When an O dopant on a F site in RbAgPtF6 (space group No. 149) (16.7% O substitution) is calculated with DFT (r2SCAN), the net magnetic moment of the simulation cell (spin only) is 1 μ_B and the highest spin magnetic moment among all atomic sites is 0.449 μ_B. We ran mBEEF on Nb substituting for Te in TeO3 (space group P6322) (1 in 12) and found that its net magnetic moment of the simulation cell (spin only) is 0.998 μ_B and its highest spin magnetic moment among all atomic sites is 0.092 μ_B.